Calculated properties

Task: estimate the transition-state theory on rev-vdW-DF2//r2SCAN+rVV10 (no better than guessing on published processes) result for the initial uptake of MoCl5 after the inhibitor ethanol (100 Pa; a full layer wherever it stays) on bare Mo(110) versus amorphous Si3N4 with 4.3 NH2 and 4.3 NH per nm² (precursor at 10 Pa) (remark: this method missed its lab check on sticking probabilities; first steps on ideal surfaces, not a film's selectivity; one patch of a glass that a learned potential made; the limits are for a further step that takes 1 s or no time; the slab has a lower form; this approach missed its lab check on selectivity; uptake on Mo(110) is rough; uptake on Si3N4 is rough).
Answer: log10 uptake-rate ratio, Mo(110) over Si3N4, at 550 °C (lower bound) 0.3 and upper estimate of log10 of the uptake rate on Mo(110) relative to Si3N4 at 550 °C 1.4